When ordered Zr0.75Hf0.25O2 in Amm2 ([100] axis strained uniaxially by -1%) is calculated with DFT (PBE), the longest Zr bond length in the first coordination shell is 2.085 angstrom and the average strain perpendicular to the loading direction is 0.357 %. We ran DFT (PBEsol) on HfZr5N6 in P2/m (biaxially strained by +1.2% in the (001) plane) and found that its longest Zr bond length in the first coordination shell is 2.313 angstrom and its (001) out-of-plane strain is -0.970 %. When HfZrTiN3 in C2/m (biaxially strained by +0.5% in the (001) plane) is calculated with DFT (r2SCAN), the longest Zr bond length in the first coordination shell is 2.294 angstrom and the (001) out-of-plane strain is -0.382 %.